Formula; Case; Method; Remark; Result
parallel-plate capacitor of wurtzite-type Al0.67Sc0.33N(0001) with both Al(111) plates grounded; 8 cation planes thick, ordered alloy with zigzag chains of the rarer cation, fcc Al strained to fit the film, abrupt single-domain model, polarized from bottom to top, with one N vacancy in the layer of cation plane 4 from the bottom, one per 55 Å², neutral cell; PBEsol on r2SCAN+rVV10 geometries; "not checked against measurements; an electrode reconstructed"; uncorrected E_vac relative to N2 at 0 K 4.41 eV
orthorhombic (Pca2_1) HfO2(111) ferroelectric capacitor with Ru(0001) electrodes at zero bias; 6 cation planes thick, hcp Ru strained to fit the film, abrupt single-domain model, polarization counted from cubic fluorite, polarized from bottom to top, with one O vacancy just under cation plane 2 from the bottom (by its place in the cubic fluorite), on a site that is fourfold in the bulk, one per 45 Å², neutral cell; r2SCAN+rVV10; "not checked against measurements; includes a local reversal of the film's polarization"; uncorrected E_vac relative to O2 at 0 K 6.52 eV